Computed values

* Pt$_{7}$Al (space group Fm$\bar{3}$m), +2% uniaxial strain along [111]: r²SCAN lattice constant a 7.856 Å, density 19.08 g/cm³, mean distance to the nearest neighbour 2.753 Å, shortest distance from Pt to its first shell of neighbours 2.753 Å, longest distance from Pt to its first shell of neighbours 2.802 Å, mean transverse strain -0.671 %
* C2H6Cl5SeTa (space group Cmc21), -1% biaxial strain in the (001) plane: HSE06+D3 lattice constant a 8.087 Å, lattice constant b 11.98 Å, lattice constant c 11.06 Å, density 2.897 g/cm³, mean distance to the nearest neighbour 1.632 Å, shortest distance from Cl to its first shell of neighbours 2.287 Å
* NiWSe$_{4}$ (space group P2/c), +0.75% uniaxial strain along [100]: r²SCAN lattice constant a 5.473 Å, lattice constant b 6.966 Å, lattice constant c 6.066 Å, density 8.023 g/cm³, mean distance to the nearest neighbour 2.422 Å, shortest distance from Ni to its first shell of neighbours 2.404 Å
* Ti$_{4}$GeN$_{2}$ (space group Cmcm): r²SCAN lattice constant a 3.189 Å, lattice constant b 10.20 Å, lattice constant c 10.63 Å, density 5.609 g/cm³, mean distance to the nearest neighbour 2.152 Å, shortest distance from Ti to its first shell of neighbours 2.067 Å